Computed values

According to DFT-PBEsol, Ti4Hf2Ir4Co2AlGa3 in Fmm2 has a density of states within about 0.4 eV of the Fermi level of 0.741 states/eV per atom and an energy of mixing from Ti2HfIr2CoAl2 and Ti2HfIr2CoGa2 in the P-4m2 structure of 1.489 meV/atom.
According to DFT-PBEsol, v$_{Sr}^{×}$ in Au1 In1 La1 Sr1 in F$\bar{4}$3m, #216 (32-atom simulation cell) has a density of states within about 0.4 eV of the Fermi level of 0.708 states/eV per atom.
According to r²SCAN+D3(BJ)-ATM, Zr substituting for Ti (site 2 of 3) in HfTi3N4 in C2/m (1 in 18) has a density of states within about 0.4 eV of the Fermi level of 0.400 states/eV per atom.
At the rVV10 level, Ir$_{Co}$ (14-fold site) in Co3 Fe6 Ni1 Pt2 in P4mm, #99 (Ir doping level: 16.7%) shows a density of states within about 0.4 eV of the Fermi level of 1.061 states/eV per atom, a spin polarisation near the Fermi level of -36.56 %, a net spin moment of the cell of 42.36 μB and a largest spin moment on one atom of 2.777 μB.
At the DFT-PBEsol level, Bi$_{Si}$ (site 1 of 3) in Ni2 Pt1 Si3 in R3m, #160 (1-in-12 replacement) shows a density of states within about 0.4 eV of the Fermi level of 0.407 states/eV per atom.
At the AM05 level, Mo6 Pb1 Sn1 in Pm$\bar{3}$, #200 shows a density of states within about 0.4 eV of the Fermi level of 0.611 states/eV per atom.
According to DFT-PBEsol, Hf2Ti2BiSb in I4mm has a density of states within about 0.4 eV of the Fermi level of 0.690 states/eV per atom.
According to DFT-r2SCAN, a vanadium-for-molybdenum substitution in Mo1 Si1 Ti1 in Pnma, #62 (1-in-8 replacement) has a density of states within about 0.4 eV of the Fermi level of 0.442 states/eV per atom.
According to vdW-DF-cx, Au1 Pd3 Sb6 Sn2 in R$\bar{3}$, #148 has a density of states within about 0.4 eV of the Fermi level of 0.445 states/eV per atom.
At the DFT-r2SCAN level, v$_{Ti}^{×}$ (next to 8 Ti) in Co3 Ti4 in R$\bar{3}$, #148 (28-atom simulation cell) shows a density of states within about 0.4 eV of the Fermi level of 0.742 states/eV per atom, a spin polarisation near the Fermi level of 40.72 %, a net spin moment of the cell of 10.42 μB and a largest spin moment on one atom of 1.374 μB.
At the DFT-HSE06 level, Sn$_{Ga}$ (site 2 of 3) in Ga8 Ru1 Zr2 in P4/mmm, #123 (1-in-32 replacement) shows a density of states within about 0.4 eV of the Fermi level of 0.324 states/eV per atom.
According to HSE03, v$_{Zn}^{×}$ (14-fold site) in Cu2 Sc1 Zn10 in P$\bar{1}$, #2 (26-atom simulation cell) has a density of states within about 0.4 eV of the Fermi level of 0.317 states/eV per atom.
At the MS1 level, O$_{i}^{×}$ in Ga3 Ru1 Tb1 in Pm$\bar{3}$m, #221 (30-atom simulation cell) shows a density of states within about 0.4 eV of the Fermi level of 0.553 states/eV per atom, a spin polarisation near the Fermi level of -28.76 %, a net spin moment of the cell of 35.9 μB and a largest spin moment on one atom of 5.845 μB.
According to DFT-PBEsol, Mn substituting for Ti in TiNb2Al2 in P4/mbm (1 in 6) has a density of states within about 0.4 eV of the Fermi level of 0.774 states/eV per atom, a spin polarisation near the Fermi level of 3.59 % and a largest spin moment on one atom of 2.955 μB.
According to WC, WNi6Ga in P4/mmm has a density of states within about 0.4 eV of the Fermi level of 0.747 states/eV per atom.
According to DFT-PBEsol, a neutral O interstitial in MnCu3Te4 in P-43m (32-atom cell) has a density of states within about 0.4 eV of the Fermi level of 0.528 states/eV per atom, a spin polarisation near the Fermi level of 22.26 %, a net spin moment of the cell of 10.16 μB and a largest spin moment on one atom of 3.208 μB.
At the DFT-HSE06 level, Si1 Ta1 V1 in Pnma, #62 shows a density of states within about 0.4 eV of the Fermi level of 0.300 states/eV per atom.
At the r²SCAN+rVV10 level, v$_{Ge}^{×}$ (10-fold site) in ordered TiSi$_{0.5}$Ge$_{1.5}$ in C222, #21 (36-atom simulation cell) shows a density of states within about 0.4 eV of the Fermi level of 0.444 states/eV per atom.
According to r²SCAN+rVV10, a vanadium-for-gallium substitution in hexagonal Mn$_3$Ga (1-in-6 replacement) (remark: not the ground state; doubtful) has a density of states within about 0.4 eV of the Fermi level of 0.692 states/eV per atom, a spin polarisation near the Fermi level of -45.92 %, a net spin moment of the cell of 61.88 μB and a largest spin moment on one atom of 3.727 μB.
At the DFT-PBEsol level, Co8 Ir3 Rh5 in P3m1, #156 shows a density of states within about 0.4 eV of the Fermi level of 1.184 states/eV per atom, a spin polarisation near the Fermi level of -21.07 %, a shear modulus (Hill average) of 142.9 GPa, a Young's modulus (Hill average) of 364.9 GPa, an elastic constant C11 of 504.2 GPa and an elastic constant C12 of 187.0 GPa.
According to AM05, Al2 Ni2 Pt1 Ru1 in P4mm, #99 has a density of states within about 0.4 eV of the Fermi level of 0.873 states/eV per atom.
At the DFT-HSE06 level, B$_{C}$ (site 2 of 4) in C7 Nb2 Ta5 in R$\bar{3}$m, #166 (B doping level: 14.3%) shows a density of states within about 0.4 eV of the Fermi level of 0.271 states/eV per atom.
At the r²SCAN+rVV10 level, O$_{i}^{×}$ in Ag14 Au1 Bi1 in Amm2, #38 (32-atom simulation cell) shows a density of states within about 0.4 eV of the Fermi level of 0.274 states/eV per atom.
According to rev-vdW-DF2, Al1 B3 N3 P1 in Imm2, #44 has a density of states within about 0.4 eV of the Fermi level of 0.186 states/eV per atom.
At the DFT-HSE06 level, Sr substituting for Ba in Ba2ZnAl7 in P-4m2 (1 in 8) shows a density of states within about 0.4 eV of the Fermi level of 0.242 states/eV per atom.
According to DFT-r2SCAN, Cr$_{Ge}$ in Ge3 Y5 in P6$_3$/mcm, #193 (1-in-12 replacement) has a density of states within about 0.4 eV of the Fermi level of 0.592 states/eV per atom, a spin polarisation near the Fermi level of -5.23 % and a largest spin moment on one atom of 3.960 μB.
At the DFT-HSE06 level, a neutral Co-on-Pd antisite (next to 5 Co, 3 Ni and 5 Pd) in Co3Pd2Ni5 in Cm (30-atom cell) (remark: doubtful: the cells may be in different spin or electronic states, so their differences needn't come from the stated change) shows a density of states within about 0.4 eV of the Fermi level of 0.298 states/eV per atom, a spin polarisation near the Fermi level of -22.41 %, a net spin moment of the cell of 34.59 μB and a largest spin moment on one atom of 2.324 μB.
According to DFT-r2SCAN, GeSi7C7Sn in P3m1 has a density of states within about 0.4 eV of the Fermi level of 0.121 states/eV per atom.
At the AM05 level, As4 La8 P1 Se3 in R$\bar{3}$m, #166 shows a density of states within about 0.4 eV of the Fermi level of 0.356 states/eV per atom.
According to r²SCAN+rVV10, O substituting for N (next to 3 V and 3 W) in CrV2WN4 in P-6m2 (1 in 16) has a density of states within about 0.4 eV of the Fermi level of 0.551 states/eV per atom.
According to DFT-r2SCAN, Va$_{V}^{×}$ (next to 3 C and 3 N) in C2 N3 Nb3 V2 in P3m1, #156 (40-atom simulation cell) has a density of states within about 0.4 eV of the Fermi level of 0.411 states/eV per atom.
According to DFT-r2SCAN, La2CuO4 in Cmce has a density of states within about 0.4 eV of the Fermi level of 0.139 states/eV per atom.